First-principles data

[DFT-PBEsol] tetragonal UMn2Ge2 (space group I4/mmm), (001) plane strained biaxially by +3.6% (remark: doubtful): average DOS within approximately ±0.2 eV of the Fermi level = 1.944 states/eV per atom, electron spin polarization in an energy window around EF = 46.29 %, strain energy = 28.17 meV/atom
[WC] cubic Y3SiN (space group Pm-3m), constrained to the Y3GeN lattice: average DOS within approximately ±0.2 eV of the Fermi level = 0.552 states/eV per atom
[hybrid DFT (HSE06)] tetragonal Ta5W4Ni (space group P4/mmm): average DOS within approximately ±0.2 eV of the Fermi level = 0.623 states/eV per atom
[OFR2] NbMoAl6 (space group P4/mmm): average DOS within approximately ±0.2 eV of the Fermi level = 0.468 states/eV per atom
[DFT (r2SCAN)] monoclinic Y2Pt6Al (space group C2/m), (001) plane strained biaxially by +1.5%: average DOS within approximately ±0.2 eV of the Fermi level = 0.405 states/eV per atom, strain energy = 6.969 meV/atom, mean in-plane normal stress in the tension-positive convention = 3.925 GPa
[hybrid DFT (HSE06)] MnGa2Al6 (space group P-62m), -1% uniaxial strain along [0001]: average DOS within approximately ±0.2 eV of the Fermi level = 0.216 states/eV per atom, strain energy = 0.692 meV/atom, axial stress under uniaxial loading (tensile positive) = -1.434 GPa
[optB88-vdW] orthorhombic TiVCu (space group Cmmm), constrained to the HfTiCu lattice: average DOS within approximately ±0.2 eV of the Fermi level = 1.385 states/eV per atom, electron spin polarization in an energy window around EF = 29.87 %, largest atomic spin magnetic moment = 0.941 μ_B
[DFT-PBEsol] trigonal Sc2Ti3N4 (space group P-3m1), constrained to the Sc2Zr3N4 lattice (remark: doubtful): average DOS within approximately ±0.2 eV of the Fermi level = 0.547 states/eV per atom
[DFT-PBEsol] monoclinic La4GeAsTe2 (space group P2/m), (010) plane strained biaxially by -0.5%: average DOS within approximately ±0.2 eV of the Fermi level = 0.334 states/eV per atom, strain energy = 0.584 meV/atom, mean in-plane normal stress in the tension-positive convention = -0.599 GPa
[DFT (r2SCAN)] monoclinic SnV2Te4 (space group C2/m): average DOS within approximately ±0.2 eV of the Fermi level = 0.479 states/eV per atom
[DFT-PBEsol] Lu2O2Cl5 (space group Cmmm), on the lattice of U2O2Cl5: average DOS within approximately ±0.2 eV of the Fermi level = 1.795 states/eV per atom
[DFT (LDA)] NbRu2In (space group Fm-3m): average DOS within approximately ±0.2 eV of the Fermi level = 0.109 states/eV per atom
[HSEsol] cubic Pt7Ni (space group Fm-3m), ε_[111] = -3%, uniaxial: average DOS within approximately ±0.2 eV of the Fermi level = 0.586 states/eV per atom, electron spin polarization in an energy window around EF = -1.25 %, largest atomic spin magnetic moment = 1.485 μ_B
[DFT (r2SCAN)] monoclinic Y2Mn2Ga2B (space group C2/m), (100) plane strained biaxially by +0.5%: average DOS within approximately ±0.2 eV of the Fermi level = 0.586 states/eV per atom, strain energy = 0.535 meV/atom, mean in-plane normal stress in the tension-positive convention = 1.009 GPa
[DFT-PBEsol] trigonal Ag7In2 (space group P-3m1): average DOS within approximately ±0.2 eV of the Fermi level = 0.273 states/eV per atom
[DFT (r2SCAN)] Ca2Hg3Cu2 (space group C2/m): average DOS within approximately ±0.2 eV of the Fermi level = 0.433 states/eV per atom